Calculated properties

| Formula | Case | Theory | Remark | Reaction enthalpy at 298 K [eV] |
|---|---|---|---|---|
| the reaction TaH3Cp2(g) + 4 SiHCl3(g) + 13/6 H2(g) → TaSi2(s) + 10/3 CH3CCH(g) + 2 SiCl2(g) + 8 HCl(g) | - | ωB97M(2) with measured sublimation enthalpies and rev-vdW-DF2's formation energy of the solid | the same calculation in ωB97M-V missed its lab check | 13.10 |
| reaction IrCp(CO)2(g) → Ir(s) + 5/2 C2H2(g) + 2 CO(g) | - | ωB97M(2) with measured sublimation enthalpies | the same calculation in ωB97M-V missed its lab check | 6.24 |
| reaction Co(tmeda)Cl2(g) + CH3CH(CH3)OH(g) → Co(s) + tmeda(g) + CH3C(CH3)O(g) + 2 HCl(g) | tmeda: tetramethylethylenediamine | ωB97M-V with measured sublimation enthalpies | this method missed its lab check | 1.93 |
| reaction Co(iPr-amd)2(g) + 2 SiCl4(g) + H2(g) → CoSi2(s) + 6 C2H4(g) + 4 HCN(g) + 8 HCl(g) | iPr-amd: N,N'-diisopropylacetamidinate | ωB97M-V with measured sublimation enthalpies and rev-vdW-DF2's formation energy of the solid | this method missed its lab check | 15.19 |
| reaction Ru(C2H5)Cp(CO)2(g) + 71/8 O2(g) → Ru(s) + 9 CO2(g) + 13/4 H2(g) + 7/4 H2O(g) | - | ωB97M-V with measured sublimation enthalpies | this method missed its lab check | -38.32 |
| the reaction 3 MoI4(g) + 13 SiCl4(g) + 8 H2(g) → Mo3Si(s) + 12 SiCl3I(g) + 16 HCl(g) | - | ωB97M(2) with measured sublimation enthalpies and rev-vdW-DF2's formation energy of the solid | the same calculation in ωB97M-V missed its lab check | 4.91 |
| the reaction 1/2 [ScCl3]2(g) + 5/2 SiH3CH3(g) → ScSi(s) + 3/2 SiCl2(g) + 5/2 H2(g) + 5/2 CH4(g) | - | ωB97M(2) with measured sublimation enthalpies and rev-vdW-DF2's formation energy of the solid | the same calculation in ωB97M-V missed its lab check | 2.74 |
| overall reaction 5 Ti(CH3)Cl3(g) + 27 SiHCl3(g) → Ti5Si3(s) + 24 SiCl4(g) + 11 H2(g) + 5 CH4(g) | - | CCSD(T) with measured sublimation enthalpies and rev-vdW-DF2's formation energy of the solid | - | -4.84 |
| reaction 1/2 AlH3(N(CH3)3)(g) + 1/2 [Cu(Me-amd)]2(g) → Cu(s) + 1/2 AlH2(Me-amd)(g) + 1/2 HMe-amd(g) + 1/2 N(CH3)3(g) | HMe-amd: N,N'-dimethylacetamidine, Me-amd: N,N'-dimethylacetamidinate | ωB97M-V with measured sublimation enthalpies | this method missed its lab check | -0.88 |
| reaction 2 Ni(PF3)4(g) + 27 Al(CH3)3(g) + 57/2 H2(g) → Ni2Al3(s) + 24 Al(CH3)2F(g) + 33 CH4(g) + 8 PH3(g) | - | ωB97M-V with measured sublimation enthalpies and rev-vdW-DF2's formation energy of the solid | this method missed its lab check | -42.52 |
| the reaction Mo(N(CH3)2)4(g) + 24/13 SiH4(g) → Mo(s) + 24/13 SiH3N(CH3)2(g) + 24/13 HN(CH3)2(g) + 4/13 C2H6(g) + 2/13 N2(g) | - | ωB97M-V with measured sublimation enthalpies | this method missed its lab check | -3.27 |
| reaction W((CH3)3CN)2(N(CH3)2)2(g) + CH3CH(CH3)OH(g) → W(s) + 2 CH3C(CH3)NH(g) + CH3C(CH3)O(g) + 2 CH3NCH2(g) + 2 CH4(g) | - | ωB97M(2) with measured sublimation enthalpies | the same calculation in ωB97M-V missed its lab check | 3.07 |
| reaction 2 Ni(dmap)2(g) + 4 SiHCl3(g) → Ni2Si(s) + 4 CH3N(CH3)CH2C(CH3)O(g) + 3 SiCl4(g) + 4 H2(g) | dmap: 1-dimethylamino-2-propoxide | ωB97M-V with measured sublimation enthalpies and rev-vdW-DF2's formation energy of the solid | this method missed its lab check | -0.32 |
| reaction Ni(EtCp)2(g) + 4 AlH3(N(CH3)3)(g) → NiAl3(s) + Al(EtCp)(g) + EtCpH(g) + 4 N(CH3)3(g) + 11/2 H2(g) | EtCpH: 1-ethylcyclopentadiene | ωB97M(2) with measured sublimation enthalpies and rev-vdW-DF2's formation energy of the solid | the same calculation in ωB97M-V missed its lab check | -0.17 |
| the reaction 5 Mo(N(CH3)2)4(g) + 3/2 Si2H6(g) → Mo5Si3(s) + 29/2 HN(CH3)2(g) + 11/2 CH3NCH2(g) | - | ωB97M(2) with measured sublimation enthalpies and rev-vdW-DF2's formation energy of the solid | the same calculation in ωB97M-V missed its lab check | -7.88 |
| the reaction MoF6(g) + 21/2 SiH2Cl2(g) → MoSi2(s) + 3/2 SiF4(g) + 7 SiHCl3(g) + 7 H2(g) | - | CCSD(T) with measured sublimation enthalpies and rev-vdW-DF2's formation energy of the solid | - | -11.54 |
| reaction Ni(acac)2(g) + CH3OH(g) → Ni(s) + 2 Hacac(g) + HCHO(g) | Hacac: acetylacetone (enol), acac: acetylacetonate | ωB97M-V with measured sublimation enthalpies | this method missed its lab check | 0.38 |
| reaction NiCp2(g) + 3 SiH2Cl2(g) → NiSi(s) + 2 CpH(g) + 2 SiHCl3(g) + H2(g) | - | CCSD(T) with measured sublimation enthalpies and rev-vdW-DF2's formation energy of the solid | - | -1.50 |
| reaction Ni(iPr-amd)2(g) + 6 SiH2I2(g) → NiSi2(s) + 2 CH3CH(CH3)NC(CH3)NC(CH3)CH3(g) + 4 SiHI3(g) + 5 H2(g) | iPr-amd: N,N'-diisopropylacetamidinate | ωB97M-V with measured sublimation enthalpies and rev-vdW-DF2's formation energy of the solid | this method missed its lab check | -0.71 |
| reaction Cu(hfac)(cod)(g) + 3/2 [AlI3]2(g) + 7/2 H2(g) → CuAl2(s) + Al(hfac)I2(g) + cod(g) + 7 HI(g) | cod: 1,5-cyclooctadiene, hfac: hexafluoroacetylacetonate | ωB97M(2) with measured sublimation enthalpies and rev-vdW-DF2's formation energy of the solid | the same calculation in ωB97M-V missed its lab check | 6.24 |
| reaction Ti(N(CH3)2)3Cp(g) + 13 AlH(CH3)2(g) → Al3Ti(s) + Al(CH3)2Cp(g) + 9 Al(CH3)3(g) + 3 HCN(g) + 19/2 H2(g) | - | CCSD(T) with measured sublimation enthalpies and rev-vdW-DF2's formation energy of the solid | - | -0.97 |
| reaction Rh(hfac)(CO)2(g) + 3 O3(g) + 9/2 H2(g) → Rh(s) + CF3CHO(g) + CO2(g) + 3 CO(g) + 3 O2(g) + CH4(g) + H2O(g) + 3 HF(g) | hfac: hexafluoroacetylacetonate | ωB97M(2) with measured sublimation enthalpies | the same calculation in ωB97M-V missed its lab check | -13.17 |
| the reaction TiF4(g) + 6 SiH3Cl(g) → TiSi2(s) + SiF4(g) + 3 SiCl2(g) + 9 H2(g) | - | ωB97M-V with measured sublimation enthalpies and rev-vdW-DF2's formation energy of the solid | this method missed its lab check | 1.64 |
| reaction 3/2 [Al(N(CH3)2)3]2(g) + Ni(CH2CHCH2)Cp(g) → NiAl(s) + Al(N(CH3)2)2Cp(g) + Al(CH2CHCH2)(N(CH3)2)2(g) + 5 CH3NCH2(g) + 5/2 H2(g) | - | ωB97M(2) with measured sublimation enthalpies and rev-vdW-DF2's formation energy of the solid | the same calculation in ωB97M-V missed its lab check | 9.54 |
| the reaction Ru(acac)3(g) + 2 AlH(CH3)2(g) → RuAl(s) + AlH2(acac)(g) + 2 CHCCCH(g) + 4 CO(g) + 7 H2(g) + 2 CH4(g) | acac: acetylacetonate | ωB97M(2) with measured sublimation enthalpies and rev-vdW-DF2's formation energy of the solid | the same calculation in ωB97M-V missed its lab check | 8.46 |
| reaction Cu(hfac)(vtms)(g) + [AlCl3]2(g) + 2 H2(g) → CuAl(s) + Al(hfac)Cl2(g) + vtms(g) + 4 HCl(g) | hfac: hexafluoroacetylacetonate, vtms: vinyltrimethylsilane, SiC5H12 | ωB97M-V with measured sublimation enthalpies and rev-vdW-DF2's formation energy of the solid | this method missed its lab check | 2.95 |
| the reaction Nb(CH3)3Cl2(g) + 9/4 SiH3CH3(g) → NbSi2(s) + 1/4 SiCl2(g) + 21/4 CH4(g) + 3/2 HCl(g) | - | ωB97M-V with measured sublimation enthalpies and rev-vdW-DF2's formation energy of the solid | this method missed its lab check | -4.36 |
| net reaction PtF6 (gas) + 3 (CH3)3CNH2 (gas) ⟶ Pt (solid) + 3 CH3C(CH2)NH2 (gas) + 3/2 C2H4 (gas) + 6 HF (gas) | - | CCSD(T) with measured sublimation enthalpies | - | -6.37 |
| the reaction 2 Ru(Me-amd)2(CO)2(g) + 3 SiH4(g) → Ru2Si3(s) + 4 CH3NCCH2(g) + 4 HCN(g) + 4 CO(g) + 12 H2(g) | Me-amd: N,N'-dimethylacetamidinate | CCSD(T) with measured sublimation enthalpies and rev-vdW-DF2's formation energy of the solid | - | 10.28 |
| reaction 8 AlH3(N(CH3)3)(g) + 1/2 [RuCl4]2(g) → RuAl6(s) + 2 AlHCl2(g) + 8 N(CH3)3(g) + 11 H2(g) | - | ωB97M-V with measured sublimation enthalpies and rev-vdW-DF2's formation energy of the solid | this method missed its lab check | -6.97 |